{"formula": "TaNbPt2Zn8", "sg": "C2/m, No. 12", "xc": "r²SCAN+SOC", "formation energy [eV atom⁻¹]": -0.1}
{"formula": "HgCdZn2Se4", "sg": "Pmm2, No. 25", "xc": "DFT (r2SCAN)", "formation energy [eV atom⁻¹]": -0.7}
{"formula": "TlIn3H4Se4", "sg": "P1, No. 1", "xc": "r²SCAN+D3(BJ)", "formation energy [eV atom⁻¹]": -0.4}
{"formula": "AuNi", "sg": "Pm-3m, No. 221", "xc": "MACE-MPA-0 (machine-learned potential)", "formation energy [eV atom⁻¹]": 0.1}
{"formula": "B4As3P", "sg": "P-43m, No. 215", "xc": "AM05", "formation energy [eV atom⁻¹]": -0.1}
{"formula": "BaIr2B2", "sg": "Fddd, No. 70", "xc": "DFT (PBEsol)", "formation energy [eV atom⁻¹]": -0.5}
{"formula": "BaSr2CaTe4", "sg": "P2/m, No. 10", "xc": "DFT-LDA", "remark": "doubtful: it includes the strain energy of another functional's geometry", "formation energy [eV atom⁻¹]": -1.7}
{"formula": "ZrNbP", "sg": "I4/mmm, No. 139", "xc": "DFT (PBEsol)", "formation energy [eV atom⁻¹]": -1.1}
{"formula": "LiTaIrGa", "sg": "F-43m, No. 216", "xc": "DFT (PBEsol)", "formation energy [eV atom⁻¹]": -0.6}
{"formula": "LiAg2AlF6", "sg": "Fm-3m, No. 225", "xc": "DFT (r2SCAN)", "formation energy [eV atom⁻¹]": -2.7}
{"formula": "MgHfAg4", "sg": "Cmmm", "xc": "r²SCAN+SOC", "formation energy [eV atom⁻¹]": -0.1}
{"formula": "MnHgSeTe", "sg": "Cm, No. 8", "xc": "DFT (r2SCAN)", "formation energy [eV atom⁻¹]": -0.5}